Calculations on MgPd2Ag (space group Fm-3m) with r2SCAN meta-GGA yield a resistivity at 300 K of a square wire 8 nm wide in r2SCAN of 33.0 μΩ cm.

With DFT (PBE), we obtain for AuPd3Th3 (space group R-3) a density of 12.19 g/cm³, an energy above competing phases of 29 meV/atom, a cohesive energy of 5.48 eV/atom and a states at Fermi level of 0.91 per eV per atom.

Calculations on Cr2GaTlO8 (space group C2/m) with r2SCAN meta-GGA yield a volume of 15.2 Å³/atom.

With phonons alone in r2SCAN, at 300 K, we obtain for AlCuPtNi (space group P4/nmm) a mean free path of electrons at 300 K in r2SCAN of 22.6 nm.

With r2SCAN meta-GGA, we obtain for thorium monoxide (space group Fm-3m) a volume of 16.4 Å³/atom.

Calculations on SrAu2Ge2 (space group I4/mmm) with isotropic Eliashberg theory in PBEsol yield a superconducting temperature by isotropic Eliashberg theory of 1.5 K.

With r2SCAN meta-GGA, we obtain for lithium tungstate (space group I-42m) a magnetic moment of 0.00 μB/atom.

Calculations on SnCoHf (space group P-62m) with r2SCAN meta-GGA yield a spin polarisation of the current, negative for the minority spin of 0.0 %, a lowest plasma frequency of any direction of 0.83 eV, a highest plasma frequency of any direction of 3.42 eV, a resistivity times mean free path of 43.0 10⁻¹⁶ Ω m², a resistivity times mean free path, along the best axis of 16.1 10⁻¹⁶ Ω m² and a resistivity times mean free path, along the worst axis of 256.3 10⁻¹⁶ Ω m².

With PBEsol, Reuss's bound at 300 K, we obtain for CuThPO (space group P4/nmm) a Reuss bulk modulus at 300 K by PBEsol of 146 GPa.

With HSE06 hybrid DFT, we obtain for AlMgLiSe3 (space group Cm) a volume of 24.2 Å³/atom.

With DD-r2SCANH with spin-orbit coupling, we obtain for mercury(II) hydroxide fluoride (space group Pmn21) a calculated band gap of 2.53 eV.

With r2SCAN meta-GGA, we obtain for Al4Y5Ca3 (space group P4/mmm) a volume of 28.7 Å³/atom.

With an independent-particle absorption spectrum (r2SCAN, shifted to HSE06's gap), we obtain for AlReSi (space group P4/nmm) (gap: HSE06, wavelength: 589, thickness: 500) a calculated height of the onset of absorption above the band gap of 0.64 eV, a spread of the onset of absorption between polarisations of 0.37 eV, an absorption coefficient at 589 nm of 7.84 per μm, a limiting solar efficiency of a film 500 nm thick of 15.3 %, a refractive index at 589 nm of 4.41 and a birefringence at 589 nm of 0.563.

With r2SCAN, of the electrons alone, we obtain for orthorhombic iron diselenide a refractive index of 4.253 and a birefringence of 0.557.

With r2SCAN meta-GGA, we obtain for NiTiSi (space group F-43m) (temperature: 300) a share of the heat-carrying phonons' scattering that is by four-phonon collisions at 300 K by the Boltzmann equation in r2SCAN of 3 % and a free path beyond which half of the heat is carried at 300 K by the Boltzmann equation in r2SCAN of 54.3 nm.

Calculations on Cu2ZrS3 (space group Pmma) with r2SCAN meta-GGA yield a volume of 18.1 Å³/atom.

With r2SCAN meta-GGA, we obtain for LaBaNaCl6 (space group P3) a volume of 26.2 Å³/atom.

With r2SCAN meta-GGA, we obtain for TlK2Sb2 (space group Pnma) a magnetic moment of 0.00 μB/atom.

With HSE06 hybrid DFT, we obtain for Ga2Hg3S2Br4 (space group P-1) a calculated least direct gap of 3.03 eV.

With r2SCAN+rVV10, we obtain for CsSiPTe (space group P21/c) a calculated least direct gap of 0.13 eV.

Calculations on Ti2CH (space group P3m1) with r2SCAN meta-GGA yield a calculated band gap of 0.00 eV.

Calculations on Li2MgCd (space group Fm-3m) with r2SCAN meta-GGA yield a formation energy of -0.17 eV/atom.

Calculations on W2AlInO8 (space group P-3m1) with r2SCAN meta-GGA yield a magnetic moment of 0.00 μB/atom.

Calculations on Ti2GeC MAX phase (space group P63/mmc) with r2SCAN meta-GGA yield a share of sunlight that a flat surface absorbs of 47 %, a plasmonic quality −ε1/ε2 at 450 nm of 0.00, a reflectance at 450 nm of 47 % and a contrast of the reflectance between polarisations at 450 nm of 11 points.